Calculations on the (111) surface of Nb3Ni in Pm-3n with RPBE (remark: on (111), with the saddle 0.29 eV below the gas) yield a dissociative adsorption barrier of gas-phase H$_{2}$O (RPBE) of 0.00 eV.
Calculations on a (010) slab of MnFe$_{6}$Ga$_{6}$ in Immm with RPBE (remark: on the Ga side of (010), next to Fe) yield a dissociative adsorption barrier of gas-phase H$_{2}$O (RPBE) of 0.57 eV, a RPBE activation energy for H$_{2}$O* dissociation of 0.71 eV, a transition-state energy E$_{TS}$ for dissociative adsorption of H$_{2}$O with the RPBE functional of 0.565 eV and a dissociative chemisorption energy of H$_{2}$O with fragments on neighbouring sites at the RPBE level of -0.91 eV.
With RPBE, we obtain for the (100) surface of rock-salt TiC in Fm-3m (remark: on (100), O next to Ti, H to C and Ti) a dissociative adsorption barrier of gas-phase H$_{2}$O (RPBE) of 0.35 eV, a RPBE activation energy for H$_{2}$O* dissociation of 0.59 eV and a transition-state energy E$_{TS}$ for dissociative adsorption of H$_{2}$O with the RPBE functional of 0.35 eV.
Calculations on a (103) slab of RuRh$_{2}$ in I4/mmm with RPBE (remark: on (103), O next to Ru, H to Rh) yield a dissociative adsorption barrier of gas-phase H$_{2}$O (RPBE) of 0.62 eV, a RPBE activation energy for H$_{2}$O* dissociation of 0.82 eV and a transition-state energy E$_{TS}$ for dissociative adsorption of H$_{2}$O with the RPBE functional of 0.62 eV.
With RPBE, we obtain for the (001) surface of La2Cu2Ga in Immm (remark: on (001), with the saddle 0.32 eV below the gas) a dissociative adsorption barrier of gas-phase H$_{2}$O (RPBE) of 0.00 eV.
With RPBE, we obtain for the (0001) surface of Co3Ni in P63/mmc (remark: on (0001), O next to Co, H to Co and Ni) a dissociative adsorption barrier of gas-phase H$_{2}$O (RPBE) of 0.89 eV, a transition-state energy E$_{TS}$ for dissociative adsorption of H$_{2}$O with the RPBE functional of 0.89 eV and a dissociative chemisorption energy of H$_{2}$O with fragments on neighbouring sites at the RPBE level of -0.19 eV.
Calculations on the (011) surface of NiPtGe2 in P21/m with RPBE (remark: on (011), O next to Ge, H to Pt) yield a dissociative adsorption barrier of gas-phase H$_{2}$O (RPBE) of 0.66 eV and a transition-state energy E$_{TS}$ for dissociative adsorption of H$_{2}$O with the RPBE functional of 0.66 eV.
Calculations on the (10-10) surface of Hf5CuSb3 in P63/mcm with RPBE (remark: on (10−10), with the saddle 0.05 eV below the gas) yield a dissociative adsorption barrier of gas-phase H$_{2}$O (RPBE) of 0.00 eV.
Calculations on a (100) slab of face-centered cubic Li with RPBE (remark: on (100), with the saddle 0.18 eV below the gas) yield a dissociative adsorption barrier of gas-phase H$_{2}$O (RPBE) of 0.00 eV.
With RPBE, we obtain for a (10-10) slab of Zr$_{2}$InN in P6$_{3}$/mmc (remark: on (10−10), with the saddle 0.06 eV below the gas) a dissociative adsorption barrier of gas-phase H$_{2}$O (RPBE) of 0.00 eV.
Calculations on a (101) slab of GdCo$_{4}$Sn$_{6}$ in I-42m with RPBE (remark: on (101), with the saddle 0.35 eV below the gas) yield a dissociative adsorption barrier of gas-phase H$_{2}$O (RPBE) of 0.00 eV.
Calculations on a (100) slab of cubic NbC with RPBE (remark: on (100), O next to Nb, H to C and Nb) yield a dissociative adsorption barrier of gas-phase H$_{2}$O (RPBE) of 0.47 eV, a RPBE activation energy for H$_{2}$O* dissociation of 0.71 eV and a transition-state energy E$_{TS}$ for dissociative adsorption of H$_{2}$O with the RPBE functional of 0.468 eV.
Calculations on a (110) slab of B2 FeCo with RPBE (remark: on (110), O next to Fe, H to Co and Fe) yield a dissociative adsorption barrier of gas-phase H$_{2}$O (RPBE) of 0.59 eV, a RPBE activation energy for H$_{2}$O* dissociation of 0.78 eV, a transition-state energy E$_{TS}$ for dissociative adsorption of H$_{2}$O with the RPBE functional of 0.59 eV and a dissociative chemisorption energy of H$_{2}$O with fragments on neighbouring sites at the RPBE level of -0.27 eV.
With RPBE, we obtain for a (110) slab of Fe$_{2}$Ni$_{5}$Ga in Fmmm (remark: on (110), O next to Fe, H to Fe and Ni) a dissociative adsorption barrier of gas-phase H$_{2}$O (RPBE) of 0.65 eV, a RPBE activation energy for H$_{2}$O* dissociation of 0.85 eV and a transition-state energy E$_{TS}$ for dissociative adsorption of H$_{2}$O with the RPBE functional of 0.65 eV.
Calculations on a (211) slab of Co$_{2}$B in I4/mcm with RPBE (remark: on (211), nearest to B and Co) yield a dissociative adsorption barrier of gas-phase H$_{2}$O (RPBE) of 0.65 eV, a RPBE activation energy for H$_{2}$O* dissociation of 0.94 eV, a transition-state energy E$_{TS}$ for dissociative adsorption of H$_{2}$O with the RPBE functional of 0.65 eV and a dissociative chemisorption energy of H$_{2}$O with fragments on neighbouring sites at the RPBE level of -0.07 eV.
Calculations on the (001) surface of ZrGeSb in P4/nmm with RPBE (remark: on (001), O next to Zr, H to Sb) yield a dissociative adsorption barrier of gas-phase H$_{2}$O (RPBE) of 1.17 eV, a transition-state energy E$_{TS}$ for dissociative adsorption of H$_{2}$O with the RPBE functional of 1.17 eV and a dissociative chemisorption energy of H$_{2}$O with fragments on neighbouring sites at the RPBE level of 0.64 eV.
With RPBE, we obtain for a (001) slab of HfNbSn in I4/mmm (remark: on (001), O next to Hf, H to Hf and Sn) a dissociative adsorption barrier of gas-phase H$_{2}$O (RPBE) of 0.37 eV, a RPBE activation energy for H$_{2}$O* dissociation of 0.88 eV and a transition-state energy E$_{TS}$ for dissociative adsorption of H$_{2}$O with the RPBE functional of 0.368 eV.
Calculations on the (20-1) surface of RuGe2 in C2/m with RPBE (remark: on (20−1), next to Ge) yield a dissociative adsorption barrier of gas-phase H$_{2}$O (RPBE) of 0.67 eV, a transition-state energy E$_{TS}$ for dissociative adsorption of H$_{2}$O with the RPBE functional of 0.666 eV and a dissociative chemisorption energy of H$_{2}$O with fragments on neighbouring sites at the RPBE level of 0.00 eV.
With RPBE, we obtain for a (010) slab of Y$_{3}$Co in Pnma (remark: on (010), with the saddle 0.49 eV below the gas) a dissociative adsorption barrier of gas-phase H$_{2}$O (RPBE) of 0.00 eV.
With RPBE, we obtain for a (112) slab of Fe$_{6}$CoGe in P4/mmm (remark: on (112), next to Fe) a dissociative adsorption barrier of gas-phase H$_{2}$O (RPBE) of 0.43 eV, a RPBE activation energy for H$_{2}$O* dissociation of 0.57 eV and a transition-state energy E$_{TS}$ for dissociative adsorption of H$_{2}$O with the RPBE functional of 0.43 eV.
With RPBE, we obtain for a (001) slab of Co$_{5}$Ga$_{6}$ in Immm (remark: on (001), O next to Ga, H to Co) a dissociative adsorption barrier of gas-phase H$_{2}$O (RPBE) of 1.00 eV and a transition-state energy E$_{TS}$ for dissociative adsorption of H$_{2}$O with the RPBE functional of 1.004 eV.
Calculations on a (001) slab of Ti$_{3}$Re$_{2}$Ga in P4/mmm with RPBE (remark: on the Ti side of (001), with the saddle 0.29 eV below the gas) yield a dissociative adsorption barrier of gas-phase H$_{2}$O (RPBE) of 0.00 eV.
With RPBE, we obtain for a (001) slab of ZrMoN in P4/nmm (remark: on (001), O next to Zr, H to N and Zr) a dissociative adsorption barrier of gas-phase H$_{2}$O (RPBE) of 0.07 eV, a RPBE activation energy for H$_{2}$O* dissociation of 0.38 eV and a transition-state energy E$_{TS}$ for dissociative adsorption of H$_{2}$O with the RPBE functional of 0.07 eV.
Calculations on a (111) slab of TaMnCo$_{4}$ in F-43m with RPBE (remark: on the Mn side of (111), O next to Mn, H to Co, Mn and Ta) yield a dissociative adsorption barrier of gas-phase H$_{2}$O (RPBE) of 0.32 eV, a RPBE activation energy for H$_{2}$O* dissociation of 0.64 eV and a transition-state energy E$_{TS}$ for dissociative adsorption of H$_{2}$O with the RPBE functional of 0.32 eV.